Calculated properties

one Kr atom on free-standing monolayer h-BN with a six-atom hole (one ring) whose 6 rim atoms each carry one H was studied in HSE06-D3(BJ) on r²SCAN+rVV10 geometries (remark: r2SCAN+rVV10 missed its lab check on the few such cases measured; partly strain, at r2SCAN+rVV10's lattice constant), where its potential energy at the permeation saddle point relative to infinite gas–sheet separation equals 2.24 eV and its permeation barrier height E(TS) − E(physisorbed) equals 2.37 eV. Within rev-vdW-DF2 on r²SCAN+rVV10 geometries, one Cl2 molecule on free-standing graphene with a ten-atom hole (two fused rings) whose 8 rim atoms each carry one H (remark: r2SCAN+rVV10 missed its lab check on the few such cases measured; Cl comes free of the sheet; one such state, which may not be the lowest) is found to have an energy relative to the free gas (dissociated) of -1.03 eV.